First-principles data

According to ωB97M-V//r2SCAN+rVV10 with a CCSD(T) cluster correction, the ligand transfer F* + AlH(CH3)2 → H* + AlF(CH3)2, which hands H to a top Si atom (originally bonded to 3 O and 1 F) on amorphous SiO₂ film surface carrying 4.1 fluorine atoms per nm² (cell area 1.45 nm²) (remark: not checked against measurements; one patch of a glass that a learned potential made; the surface is metastable, as it has a lower form) has an adsorption energy before reaction (negative if bound) of -0.70 eV, a reaction energy (from the separated reactants to the separated products) of -0.50 eV, a reaction energy (from the separated reactants to the adsorbed products, before desorption) of -0.72 eV and a desorption energy of the gaseous product of 0.22 eV.
At the rev-vdW-DF2//r2SCAN+rVV10 level, the reaction SiH2Br2(g) → SiH2Br* + Br* (dissociative adsorption; SiH2Br goes to the Si rest atom and Br to the Si adatom) at an adatom and the nearest rest atom (bare Si and bare Si) on clean Si(111)-2×2 with adatoms (1.54 nm² cell) (remark: not checked against measurements) shows an adsorption energy before reaction (negative if bound) of -0.49 eV and a reaction energy (from the separated reactants to the product) of -2.09 eV.
According to RPBE//r2SCAN+rVV10, the etch step CH2F2(g) → CH2F (on 1 O and 1 Y) + F (on 3 Y) (CH2F2 breaking its C-F bond) on bare bixbyite Y2O3(111) (1.94 nm² cell) (remark: not checked against measurements) has an adsorption energy before reaction (negative if bound) of -0.21 eV and a reaction energy (from the separated reactants to the product) of -2.46 eV.
According to RPBE//r2SCAN+rVV10, the reaction O-H* + TiCl4 → O-TiCl3* + HCl (first ligand exchange) on Si₀.₅Ge₀.₅ (100) with each dimer carrying OH on its Si atom and H on its Ge atom, alternating from one side of the row to the other (surface supercell of 1.22 nm²) (remark: not checked against measurements; one random arrangement of the alloy) has an adsorption energy before reaction (negative if bound) of 0.34 eV, a reaction energy (from the separated reactants to the separated products) of 0.00 eV, a reaction energy (from the separated reactants to the separated products, at the best site found) of -0.04 eV, a reaction energy (from the separated reactants to the adsorbed products, before desorption) of 0.39 eV and a desorption energy of the gaseous product of -0.39 eV.
According to HSE06-D3(BJ)//r2SCAN+rVV10, the etch step (*N)2(*NH)Si(CF3) + HF(g) → (*N)2(*NH)SiF + CHF3(g) (HF replacing CF3) on β-Si3N4(0001) with 6.0 NH2 and 6.0 NH per nm² (1.50 nm² cell) (remark: not checked against measurements) has an adsorption energy before reaction (negative if bound) of -0.64 eV, a reaction energy (from the separated reactants to the separated products) of -1.77 eV, a reaction energy (from the separated reactants to the adsorbed products, before desorption) of -2.05 eV and a desorption energy of the gaseous product of 0.28 eV.
At the RPBE//r2SCAN+rVV10 level, the reaction PH3(g) → PH2* + H* (dissociative adsorption; PH2 goes to the Al atom and H to the N atom) at two bonded surface atoms (bare Al and bare N) on clean (101̄0) surface of AlN (simulation cell of area 1.23 nm²) (remark: not checked against measurements) shows an adsorption energy before reaction (negative if bound) of -0.58 eV and a reaction energy (from the separated reactants to the product) of -1.83 eV.
According to r2SCAN+rVV10, the etch step (*Ge)(*GeH)2Ge(OCH3) + H2O(g) → (*Ge)(*GeH)Ge(OCH3)(OH) + *GeH2 (H2O breaking the Ge-Ge chain bond) on slab of Ge(110) whose top-layer atoms are each capped with one H (in-plane cell area of 1.36 nm²) (remark: not checked against measurements) has an adsorption energy before reaction (negative if bound) of -0.29 eV and a reaction energy (from the separated reactants to the product) of 0.90 eV.
At the rev-vdW-DF2//r2SCAN+rVV10 level, the reaction Sb(CH3)3(g) → Sb(CH3)2* + CH3* (dissociative adsorption) at two atoms of one trimer (bare As and bare As) on GaAs(111)B-2×2 free of foreign adsorbates (surface supercell of 1.66 nm²) (remark: not checked against measurements) shows an adsorption energy before reaction (negative if bound) of -0.48 eV and a reaction energy (from the separated reactants to the product, at the best site found) of -0.51 eV.
According to r2SCAN+rVV10, the ligand transfer F* + Hacac → acac* + HF, which hands acac to a top Sr atom (originally bonded to 7 F) on SrF2(111) (1.29 nm² cell) (remark: not checked against measurements) has an adsorption energy before reaction (negative if bound) of -0.90 eV, a reaction energy (from the separated reactants to the separated products) of 0.40 eV, a reaction energy (from the separated reactants to the adsorbed products, before desorption) of -0.08 eV and a desorption energy of the gaseous product of 0.49 eV.
At the RPBE//r2SCAN+rVV10 level, the reaction O-AlMe(OiPr)* + H2O → O-Al(OH)(OiPr)* + CH4 (co-reactant's ligand exchange; following O-H* + AlMe2(OiPr) → O-AlMe(OiPr)* + CH4; the grafted Al is bonded to two O and one OH of the surface) on hydroxylated monoclinic HfO2(001), with 7.6 bridging OH per nm² (1.06 nm² cell) (remark: not checked against measurements) shows an adsorption energy before reaction (negative if bound) of -0.32 eV, a reaction energy (from the separated reactants to the separated products) of -1.53 eV, a reaction energy (from the separated reactants to the adsorbed products, before desorption) of -1.38 eV and a desorption energy of the gaseous product of -0.15 eV.
At the RPBE//r2SCAN+rVV10 level, the etch step (*C)3CF + F(g) → (*C)2CF2 + *C• (F• breaking the C-C back bond) on diamond(111) with a full monolayer of F on the top C atoms, one each (cell area 0.88 nm²) (remark: not checked against measurements) shows an adsorption energy before reaction (negative if bound) of -0.03 eV.
According to ωB97M-V//r2SCAN+rVV10, the ligand transfer F* + GeCl4 → Cl* + GeFCl3, which hands Cl to a top La atom (originally bonded to 9 F) on LaF₃ (0001) surface (cell area 1.33 nm²) (remark: not checked against measurements; other bonds change too) has an adsorption energy before reaction (negative if bound) of -0.73 eV, a reaction energy (from the separated reactants to the separated products) of -0.12 eV, a reaction energy (from the separated reactants to the adsorbed products, before desorption) of -1.07 eV and a desorption energy of the gaseous product of 0.95 eV.
At the ωB97M-V//r2SCAN+rVV10 level, the ligand transfer F* + Al(CH3)3 → CH3* + AlF(CH3)2, which hands CH3 to a top In atom (originally bonded to 3 O and 3 F; already with 2 CH3 in place of as many F; already 2.7 Å from its original site) on F-terminated bixbyite In₂O₃(111) (3.4 F nm⁻²) (cell area 1.78 nm²) (remark: not checked against measurements; the reagent may bind far more strongly at the surface's O) shows an adsorption energy before reaction (negative if bound) of -1.92 eV.
According to RPBE//r2SCAN+rVV10, the reaction GeH2(g) + Cl* → GeH2Cl* (insertion in a surface bond) at a surface Sn atom next to Ge on Cl-terminated Ge(001)-(2×1) (surface supercell of 2.56 nm²) (remark: not checked against measurements) has an adsorption energy before reaction (negative if bound) of -0.60 eV and a reaction energy (from the separated reactants to the product) of -1.70 eV.
At the RPBE//r2SCAN+rVV10 level, the reaction AsH2C(CH3)3(g) → AsHC(CH3)3* + H* (dissociative adsorption) at the two atoms of one dimer (bare As and bare As) on clean InAs(001)-(2×4)β2 (top-dimer site, 2.96 nm² simulation cell) (remark: not checked against measurements; the adsorbed state is at another site) shows an adsorption energy before reaction (negative if bound) of -0.02 eV.
At the r2SCAN+rVV10 level, the etch step NF3(g) → F (on 1 Mg) + NF2 (on 3 Mg and 1 O), with the surface's O-Mg and Mg-O parted (NF3 breaking its N-F bond) on clean MgO(100) surface (in-plane cell area of 1.41 nm²) (remark: not checked against measurements) shows an adsorption energy before reaction (negative if bound) of -0.34 eV and a reaction energy (from the separated reactants to the product) of -0.87 eV.
According to r2SCAN+rVV10, the ligand transfer O* + Hacnac → O-H* + acnac* (acnac = 4-iminopent-2-en-2-olate), which hands acnac to a top Al atom (originally bonded to 3 O) on uncovered amorphous Al₂O₃ surface (cell area 1.11 nm²) (remark: not checked against measurements; one patch of a glass that a learned potential made) has an adsorption energy before reaction (negative if bound) of -2.16 eV, a reaction energy (from the separated reactants to the product) of -2.48 eV and a reaction energy (from the separated reactants to the product, in the surface's lowest form found) of -2.80 eV.
According to RPBE//r2SCAN+rVV10, the etch step COF2(g) → COF (on 1 Cu and 1 O) + F (on 2 Cu), with the surface's Cu-Cu formed, and Cu-Cu, Cu-Cu, Cu-O and Cu-O parted (COF2 breaking its C-F bond) on clean Cu₂O(111) (cell area 1.24 nm²) (remark: not checked against measurements; the adsorbed state is a chemically bound adduct; the path starts from an adduct; the reference surface relaxed to a lower form; the surface is metastable, as it has a lower form) has an adsorption energy before reaction (negative if bound) of 0.14 eV.
According to RPBE//r2SCAN+rVV10, the reaction O-H* + Ga(NMe2)3 → O-Ga(NMe2)2* + HNMe2 (first ligand exchange) on hydroxyl-covered β-Ga₂O₃(010) surface bearing 5.8 terminal and 5.8 bridging OH groups nm⁻² (surface supercell of 1.37 nm²) (remark: not checked against measurements) has an adsorption energy before reaction (negative if bound) of 0.39 eV and a reaction energy (from the separated reactants to the separated products, at the best site found) of -0.32 eV.
At the r2SCAN+rVV10 level, the etch step *TiCl2 + HCl(g) → *TiCl2-Cl + H (on 1 O) (HCl splitting its H-Cl bond; once the site has reacted with 2 HCl) on anatase TiO₂(001) without adsorbates (cell area 1.28 nm²) (remark: not checked against measurements; the reference surface relaxed to a lower form; the surface is metastable, as it has a lower form) shows an adsorption energy before reaction (negative if bound) of -0.31 eV and a reaction energy (from the separated reactants to the product) of -0.81 eV.
At the HSE06-D3(BJ)//r2SCAN+rVV10 level, the ligand transfer F* + In(CH3)3 → CH3* + InF(CH3)2, which hands CH3 to a top Zr atom (originally bonded to 6 F) on β-ZrF4(100) (1.54 nm² cell) (remark: not checked against measurements) shows an adsorption energy before reaction (negative if bound) of -1.09 eV, a reaction energy (from the separated reactants to the separated products) of 1.05 eV, a reaction energy (from the separated reactants to the adsorbed products, before desorption) of -0.79 eV and a desorption energy of the gaseous product of 1.84 eV.
According to rev-vdW-DF2//r2SCAN+rVV10, the reaction Al(CH3)3(g) + H* → Al(CH3)2* + CH4(g) (exchange with a surface group; the two bonds swap partners) at a surface Si atom on H-covered 3C-SiC(001)-2×1 (1.52 nm² cell) (remark: not checked against measurements) has an adsorption energy before reaction (negative if bound) of -0.45 eV, a reaction energy (from the separated reactants to the separated products) of -0.57 eV, a reaction energy (from the separated reactants to the adsorbed products, before desorption) of -0.72 eV and a desorption energy of the gaseous product of 0.16 eV.
According to RPBE//r2SCAN+rVV10, the reaction O-H* + ZnEt2 → O-ZnEt* + C2H6 (first ligand exchange) on hydroxylated monoclinic ZrO₂(001), with 7.5 bridging OH per nm² (simulation cell of area 1.07 nm²) (remark: not checked against measurements) has an adsorption energy before reaction (negative if bound) of 0.52 eV, a reaction energy (from the separated reactants to the separated products) of -1.28 eV, a reaction energy (from the separated reactants to the separated products, at the best site found) of -1.24 eV, a reaction energy (from the separated reactants to the adsorbed products, before desorption) of -1.09 eV and a desorption energy of the gaseous product of -0.19 eV.
According to RPBE//r2SCAN+rVV10, the ligand transfer F* + AlCl(CH3)2 → CH3* + AlFCl(CH3), which hands CH3 to a top Sc atom (originally bonded to 6 F) on ScF₃(100) (6-fold coordinated site) (cell area 1.62 nm²) (remark: not checked against measurements) has an adsorption energy before reaction (negative if bound) of -0.57 eV, a reaction energy (from the separated reactants to the separated products) of 0.73 eV, a reaction energy (from the separated reactants to the adsorbed products, before desorption) of -0.68 eV and a desorption energy of the gaseous product of 1.41 eV.